crystal  space group  case  theory  result
Cd5Ni2O8  Immm  -  r²SCAN+U  crystal density 7.13 g/cm^3; energy relative to competing phases 59 meV atom⁻¹
CsKSrI4  Imma  -  r2SCAN meta-GGA  crystal density 3.26 g/cm^3; energy relative to competing phases 57 meV atom⁻¹; cohesive energy Ec 2.99 eV per atom
BaNiO3 (barium nickelate)  Pnma  no spin  DFT (PBE)  crystal density 5.88 g/cm^3; cohesive energy Ec 4.90 eV per atom
MgAl2Se4  I-4  -  r²SCAN+rVV10  crystal density 3.72 g/cm^3; energy relative to competing phases -23 meV atom⁻¹; cohesive energy Ec 4.02 eV per atom
Cs2Tl4Se3  C2/m  -  r²SCAN+rVV10  crystal density 6.69 g/cm^3; energy relative to competing phases 33 meV atom⁻¹; cohesive energy Ec 2.86 eV per atom
Cs2SrI4  I4/mmm  -  r²SCAN+rVV10  crystal density 3.76 g/cm^3; energy relative to competing phases 54 meV atom⁻¹; cohesive energy Ec 3.16 eV per atom
Fe3Cr3O8  P-42m  -  r²SCAN+U  crystal density 5.02 g/cm^3; energy relative to competing phases 6 meV atom⁻¹
ZrPtC  F-43m  -  r2SCAN meta-GGA  crystal density 10.06 g/cm^3; energy relative to competing phases 1329 meV atom⁻¹; cohesive energy Ec 5.94 eV per atom